Calculated properties

Task: estimate the PBEsol + non-self-consistent spin-orbit coupling on rescaled r2SCAN geometries result for a self-supporting film (orientation (100), thickness 0.77 nm) of Ir (#225) (4 atomic layers, with 6.7 Cl atoms/nm² adsorbed in an ordered layer on the top face, 300 K, current along [011]) (remark: not checked against measurements).
Answer: ballistic conductance normalised to width 12.8 G₀/nm, Sharvin conductance per unit area 1.29 ×10¹⁵ S/m², ballistic conductance per area normalized to the bulk value 0.665, σ/σ<sub>bulk</sub> (same constant τ) 0.377 and G<sub>bal</sub>/G<sub>bal</sub>,clean along the same crystal direction 0.691